| Crystal | System | Method | Remark | Result |
|---|---|---|---|---|
| EI fragmentation SnF3(OH) + e⁻ → [OH]⁺ + SnF3 + 2e⁻ (gas phase) | - | ωB97M-V//ωB97X-D3(BJ) | not checked against measurements | thermodynamic threshold (T = 0 K) 16.58 eV |
| P42/nmc tetragonal ZrO2 containing 6.25% tin on the metal sites | cell and ions relaxed to zero stress, single Zr30Sn2O64 SQS cell | HSE06 | not checked against measurements | shortest lattice parameter of the pseudocubic cell 5.077 angstrom; intermediate-length cell edge in the pseudocubic setting 5.077 angstrom; longest edge of the pseudocubic cell 5.223 angstrom |